Ba2SrPbS4 (space group P2/m), on the lattice of Ba2SrCaS4
functional: LDA
calculated band-gap energy: 1.85 eV

Ti3Ru (space group Fm-3m), at 2.5 GPa
functional: r²SCAN
calculated band-gap energy: 0.00 eV

Fe2P-type Pd2Si, -1.5% uniaxial strain along [11-20]
functional: TM
calculated band-gap energy: 0.00 eV
experiment: unstrained Pd2Si (P-62m): band gap = 0 eV (a metal, no gap)

C7H9NO2S (space group P1)
functional: HSE06+D3
calculated band-gap energy: 5.20 eV